First-principles data

Formula & System & Theory & Remark & O 1s BE shift (initial state only) vs. mean O BE of the defect-free film [eV] & O 1s binding energy shift without final-state effects, relative to the same atom in the absence of the defect [eV] \\
\hline
amorphous InGaZnO$_{4}$ & O atom (bonded to 2 In and 1 Ga; 2.83 Å from the defect) at an O vacancy holding one H (charge -1; as H on metal; the missing O was bonded to 3 In and 1 Zn; nearest metals Zn at 1.6 Å, In at 1.9 Å, In at 2.4 Å, In at 2.4 Å and Ga at 3.5 Å) & r²SCAN & not checked against measurements; a learned potential made the glass; metals trap two of the electrons, and in HSE06 such forms are almost never as stable as charge +1; without the cell's charged background, about 0.2 eV higher per unit of positive charge; with the core hole its sign may differ & -0.04 & 0.07 \\